* V2Co3Ga2 intermetallic (space group No. 166): r2SCAN meta-GGA logarithmic volume derivative of the magnetic moment 2.94, inverse volume compressibility 171 GPa
* ScZrFeSi2 (space group C2/m): r2SCAN meta-GGA logarithmic volume derivative of the magnetic moment 1.75, inverse volume compressibility 127 GPa
* manganese cobalt silicide (MnCoSi2) (space group No. 4): r2SCAN meta-GGA logarithmic volume derivative of the magnetic moment 1.14, inverse volume compressibility 204 GPa
* MgCr3Pd12 intermetallic (space group No. 123): r2SCAN meta-GGA logarithmic volume derivative of the magnetic moment 0.53, inverse volume compressibility 161 GPa
* TbNi4Cd intermetallic (space group No. 216): r2SCAN meta-GGA (remark: 4f moments left out) logarithmic volume derivative of the magnetic moment 4.40, inverse volume compressibility 145 GPa
* LaYGaSn (space group Amm2): r2SCAN meta-GGA logarithmic volume derivative of the magnetic moment -0.35, inverse volume compressibility 63.8 GPa
* iron iridium silicide (Fe3IrSi4) (space group No. 146): r2SCAN meta-GGA logarithmic volume derivative of the magnetic moment 3.10, inverse volume compressibility 195 GPa
* Sr2FeCuSn4 intermetallic (space group No. 38): r2SCAN meta-GGA logarithmic volume derivative of the magnetic moment 0.62, inverse volume compressibility 51.6 GPa
* Ba2Ir2Zn (space group Immm): r2SCAN meta-GGA logarithmic volume derivative of the magnetic moment 1.00, inverse volume compressibility 63.1 GPa
* Ni3IrGa4 intermetallic (space group No. 139): r2SCAN meta-GGA logarithmic volume derivative of the magnetic moment 10.5, inverse volume compressibility 186 GPa
* LaCoIn5 intermetallic (space group No. 123): r2SCAN meta-GGA logarithmic volume derivative of the magnetic moment 7.25, inverse volume compressibility 63.8 GPa
* titanium sulfide (Ti5S8) (space group No. 6): r2SCAN+rVV10 logarithmic volume derivative of the magnetic moment 3.57, inverse volume compressibility 49.3 GPa
* scandium iron germanide (Sc3FeGe3) (space group No. 12): r2SCAN meta-GGA logarithmic volume derivative of the magnetic moment 1.12, inverse volume compressibility 99.3 GPa
* V8Mo intermetallic (space group No. 139): r2SCAN meta-GGA logarithmic volume derivative of the magnetic moment 16.2, inverse volume compressibility 147 GPa
* HfTiCo2Cu2Al2 (space group P-4m2): r2SCAN meta-GGA logarithmic volume derivative of the magnetic moment 1.49, inverse volume compressibility 151 GPa
* Sc2Zn3Si (space group Fmmm): r2SCAN meta-GGA logarithmic volume derivative of the magnetic moment 0.27, inverse volume compressibility 92.1 GPa